## Mg₂Sb₂O₅ (space group P3̄m1)
rev-vdW-DF2 results
E_form: -1.76 eV atom⁻¹

## ScCu₃In₂O₆ (space group C2/m)
MACE-MPA-0 (machine-learned potential) results
E_form: -1.67 eV atom⁻¹

## In₂GaP₂As (space group P3m1)
PBEsol+D3(BJ) results
remark: doubtful: it includes the strain energy of another functional's geometry
E_form: -0.16 eV atom⁻¹

## FeCoB2 (space group I-4m2)
DFT-LDA results
E_form: -0.51 eV atom⁻¹

## ordered AlAs₀.₅Sb₀.₅ (space group R3m)
DFT (PBEsol) results
E_form: -0.23 eV atom⁻¹

## NaTaS₃ (space group R3c)
SevenNet-0+D3(BJ) (machine-learned potential) results
E_form: -1.04 eV atom⁻¹

## GeSi3O8 (space group P321), P321 order with 50% unlike pairs
SevenNet-0+D3(BJ) (machine-learned potential) results
E_form: -2.53 eV atom⁻¹

## Ti₃Ta₂NbC₆ (space group P3m1)
PET-MAD-S 1.6 (machine-learned potential) results
E_form: -0.91 eV atom⁻¹